Calculated properties

Q: What does r2SCAN give for Sr2CaSn5 (Cmcm)?
A: The unscreened plasma energy of the conduction electrons is 2.78 eV, the minimum unscreened plasma energy over polarizations is 2.21 eV, the lowest-energy plasmon is 12.23 eV, the solar energy absorption of an opaque layer is 44 %, the visible light transmittance of a 10 nm film is 18 % and the spectral width of the hyperbolic regime is 0.00 eV.